ZnTe (F-43m), antiphase boundary on (112), after sliding sideways from the ideal structure, mean of two inequivalent boundaries by PBEsol on r2SCAN geometries (remark: not checked against measurements) => fault energy per unit area 1263 mJ/m²